DFT results

| compound | space group | method | remark | NbTiSi–NbTaSi mixing energy (I4/mmm endmembers as reference) [meV per atom] |
|---|---|---|---|---|
| Ti3TaNb4Si4 | C2/m | r2SCAN | doubtful: the cell and its end members may not have kept one structure | -6.318 |